{"compound": "La2ThH6", "space_group": "I4/mmm", "method": "the bands' velocities (r2SCAN, with PBEsol's spin-orbit correction)", "plasma energy ħω_p (r2SCAN) [eV]": 3.61}
{"compound": "Cu7Pt", "space_group": "Fm-3m", "system": "spin-orbit: if heavy", "method": "the bands' velocities (r2SCAN, with PBEsol's spin-orbit correction)", "plasma energy ħω_p (r2SCAN) [eV]": 5.84}
{"compound": "SnHg2Li8", "space_group": "R-3m", "method": "r²SCAN", "plasma energy ħω_p (r2SCAN) [eV]": 5.07, "line resistivity at 8 nm linewidth and 300 K (square cross-section, r2SCAN) [μΩ-cm]": 39.6, "phonon-limited resistivity at 77 K from the Ziman formula (r2SCAN) [μΩ-cm]": 5.72, "Drude mean free time of electrons at 300 K from the r2SCAN functional [fs]": 6.3, "temperature coefficient of the phonon-limited resistivity at 300 K in r2SCAN [% per K]": 0.362, "maximum-to-minimum directional resistivity ratio from the r²SCAN functional": 1.58}
{"compound": "CuLiSb", "space_group": "P4/nmm", "method": "r²SCAN", "plasma energy ħω_p (r2SCAN) [eV]": 5.45, "line resistivity at 8 nm linewidth and 300 K (square cross-section, r2SCAN) [μΩ-cm]": 24.9, "phonon-limited resistivity at 77 K from the Ziman formula (r2SCAN) [μΩ-cm]": 2.61, "Drude mean free time of electrons at 300 K from the r2SCAN functional [fs]": 11.6, "temperature coefficient of the phonon-limited resistivity at 300 K in r2SCAN [% per K]": 0.356, "maximum-to-minimum directional resistivity ratio from the r²SCAN functional": 2.04}